Calculated properties

formula; system; functional; remark; highest occupied level of the slab (before the step, relative to vacuum) [eV]; lowest unoccupied level of the slab (before the step, relative to vacuum) [eV]
amorphous Si₂N₂O with NH₂, OH and NH surface densities of 1.7, 3.4 and 3.4 nm⁻², respectively; etch step (*N)(*O)2Si(NH2) + HF(g) + NH3(g) → (*N)(*O)2SiF + NH3(g) + NH3(g) (HF replacing NH2, with NH3 as the proton's relay), at the Si that starts bonded to O at 1.63, O at 1.64, N at 1.71 and N at 1.72 Å, whose 1.71 Å bond breaks, 1.18 nm² cell; r2SCAN+rVV10; "one patch of a glass that a learned potential made; one site of one small amorphous model; the surface is metastable, as it has a lower form"; -5.59; -1.15